Calculated properties

Calculations on hexagonal Ga₂Cu₂ZrY(112̄0) surface in P6̄m2, hexagonal (8.5-Å-thick slab) with r2SCAN yield an average nearest-neighbor distance of 2.582 angstrom, a vertical distance between the film's topmost and bottommost nuclei of 6.601 angstrom and a shortest interatomic distance of 2.438 angstrom. With HSE06, we obtain for trigonal Pb₂SrTe₃(101̄0) surface in P3̄m1, trigonal (11.9-Å-thick slab) an average nearest-neighbor distance of 3.078 angstrom, a vertical distance between the film's topmost and bottommost nuclei of 10.84 angstrom and a shortest interatomic distance of 2.927 angstrom.